Computed values

When the band of the Si-O stretch of OH bonded to Si (mixed with the bend of OH bonded to Si; motion of the slab's own bonds; one mode per cell) at the reacting site before the step O-Hf(OMe)3* + H2S → O-Hf(OMe)2(SH)* + MeOH (earlier: Hf(OMe)4 monomer binds at O-H and loses OMe as MeOH) on α-cristobalite SiO2(101) surface with 4.9 single silanol groups per nm² (supercell cross-section 1.6 nm²) is calculated with r2SCAN+rVV10 (remark: not checked against measurements), the absolute IR intensity A per cell (E-field perpendicular to the surface) is 1.0 km/mol.
We ran ωB97M-V/SMD//B3LYP-D4 with 12 explicit outer waters on the [Mo(C2H4NO2)(H2O)4]2+ cation in aqueous media (octahedral, quartet, ligand bound by 1 amine N and 1 carboxyl O; ligand, in any protonation state: glycinate) and found that its total intrinsic atomic orbital (IAO) charge on the outer waters is 0.56 e.
When an O atom (bonded to 1 Ga and 2 Zn; 2.82 Å from the defect) at an O vacancy holding one H (charge +1; as H on metal; the missing O was bonded to 1 Ga and 3 Zn; nearest metals Ga at 1.8 Å, Zn at 2.0 Å, Zn at 2.3 Å, Zn at 3.1 Å and Ga at 3.4 Å) in amorphous Ga-Zn oxide (Ga:Zn = 1:2) is calculated with HSE06 on r2SCAN geometries (remark: such values missed their lab check; a learned potential made the glass; includes a lasting rearrangement of the glass), the ¹⁷O NMR quadrupolar coupling parameter C_Q is 5.92 MHz.
We ran binary-encounter-Bethe (BEB) theory on Hartree-Fock orbitals with an ωB97M-V threshold on gaseous GeMe(OMe)2 (name: dimethoxo(methyl)germanium) (remark: this method missed its lab check) and found that its peak total electron-impact ionisation cross-section is 14.4 Å².
When the lanthanum–lanthanum complex (La_{Hf}–La_{Hf}) in polar orthorhombic HfO2 (Pca21) (charge -1, spin 1/2, about C1 symmetry, nucleus: La with 8 O at 2.22 to 3.01 Å, part of the defect, 6.37 Å from the atom with the most spin) is calculated with PBEsol on HSE06 geometries (remark: this charge is never the stable one; the defect's images may have set the spin's place; the electron may be partly the host's own), the net spin within the atom's Voronoi cell is 0.000 electrons.
We ran harmonic transition-state theory on rev-vdW-DF2 on the reaction Hf(CH3O)(MeCp)2(NH)* + H* → Hf(MeCp)2(NH)* + CH3OH* on Hf/N-terminated HfN(100) (remark: this method missed its lab check on barriers; a much lower path may exist; only an estimate, as no saddle converged) and found that its base-10 logarithm of the per-site forward rate constant in s⁻¹ at 200 °C and unit coverages is -18.0, its base-10 logarithm of the per-site forward rate constant in s⁻¹ at 300 °C and unit coverages is -12.5 and its base-10 logarithm of the per-site forward rate constant in s⁻¹ at 400 °C and unit coverages is -8.7.
When the gas-phase reaction HfI3 → HfI2 + I is calculated with r2SCAN+rVV10//PBE0-D3(BJ) (remark: not checked against measurements), the enthalpy of reaction at 298 K is 368.8 kJ/mol.
We ran rev-vdW-DF2 on the dissociation of adsorbed Ir(CH2CHCH2)(CO)3 into adsorbed Ir(CH2CHCH)(CO)3 and H on Ir(100) (remark: this method puts whole depositions too far uphill) and found that its reaction energy at infinite separation of the adsorbed species is -0.47 eV.
We ran r2SCAN ΔSCF on r2SCAN+rVV10 geometries on an S atom (in CH3O3S; bonded to 3 O and C) of the adsorbed product of the step OH* + MeSO3H → O3SMe* + H2O on hydroxylated bixbyite Y2O3(111), with 3.1 bridging OH per nm² (coverage 0.52 per nm²) (remark: not checked against measurements; the product may have lower forms) and found that its chemical shift ΔE_b of the S 2p3/2 core level relative to S with 3 O and one C as bonded neighbours in an isolated CH3SO3H molecule is -1.66 eV, its initial-state part of the S 2p3/2 shift (relative to S bonded to 3 O and C in gaseous MeSO3H) is -0.36 eV and its final-state (screening) part of the S 2p3/2 shift (relative to S bonded to 3 O and C in gaseous MeSO3H) is -1.30 eV.
We ran ωB97M-V//ωB97X-D3(BJ) on the gas-phase protolysis Pt(CH3)2(CO)2 + HCOOH → Pt(HCOO)(CH3)(CO)2 + CH4 and found that its Eckart-barrier tunneling enhancement factor at the highest saddle point at 100 °C is 1.4, its Eckart-barrier tunneling enhancement factor at the highest saddle point at 200 °C is 1.2, its Eckart-barrier tunneling enhancement factor at the highest saddle point at 300 °C is 1.1 and its Eckart-barrier tunneling enhancement factor at the highest saddle point at 400 °C is 1.1.
When a lone NO molecule on substrate-free graphene with a C6 ring vacancy whose 6 perimeter carbon sites are occupied by oxygen is calculated with r2SCAN+rVV10 (remark: r2SCAN+rVV10 missed its lab check on the few such cases measured), the adsorption energy (in its physisorption well on the way in, negative if bound) is -0.181 eV, the adsorption energy (in its physisorption well on the way out, negative if bound) is -0.117 eV and the barrier to pass through the sheet from its deepest physisorption well is 0.128 eV.
We ran PBEsol on amorphous Ta72Si18C10 (melt-quenched) (remark: a learned potential made the glass) and found that its closest C···C contact is 2.55 Å, its d_min(C–Si) is 2.88 Å, its d_min(C–Ta) is 2.05 Å, its closest Si···Si contact is 2.40 Å, its d_min(Si–Ta) is 2.45 Å and its closest Ta···Ta contact is 2.45 Å.